cubic Mg3Sb2P4 in P-43m, no. 215, +3.6% equibiaxial strain in (001), other strain components zero by DFT (PBEsol) => calculated band gap 0.00 eV